Simulation summary

When a freestanding sheet of SnSSe is calculated with r²SCAN (remark: doubtful), the IP is 6.16 eV.

When a sheet of TiSeTe is calculated with GGA-PBEsol, the IP is 5.31 eV.

We ran WC on a freestanding sheet of WCu2S4 and found that its IP is 5.68 eV.

When a freestanding sheet of W2Te3S (biaxial strain ε∥ = +1.5%) is calculated with LDA (remark: doubtful), the IP is 5.28 eV.

When a freestanding sheet of WTeSe is calculated with GGA-PBEsol (remark: doubtful), the IP is 4.76 eV.

When a freestanding sheet of CrCl3 is calculated with revPBE, the IP is 6.63 eV.

When a sheet of Sb2Te3 is calculated with GGA-PBE, the IP is 5.02 eV.

We ran GGA-PBE on a freestanding sheet of MoO3 (biaxial strain ε∥ = +1%) and found that its IP is 8.55 eV.

We ran HSE06@PBE on a sheet of GeSb2Te4 (+1.5% biaxial strain in its plane) (remark: doubtful) and found that its IP is 5.33 eV.

We ran r2SCAN+D3(BJ)-ATM on a freestanding sheet of HfSeTe and found that its IP is 4.97 eV.

We ran GGA-PBE on a sheet of GeSe and found that its IP is 4.50 eV.

We ran PBE+rVV10L on a freestanding sheet of BiTeI (remark: doubtful) and found that its IP is 5.97 eV.

We ran GGA-PBEsol on a freestanding sheet of WSe2 and found that its IP is 5.14 eV.

When a freestanding sheet of In2SeS is calculated with HSEsol, the IP is 6.75 eV.

When a sheet of MoSSe (+3% biaxial strain in its plane) is calculated with WC (remark: doubtful), the IP is 5.19 eV.

When a freestanding sheet of SnAsSe is calculated with PBE+D3(BJ), the IP is 5.77 eV.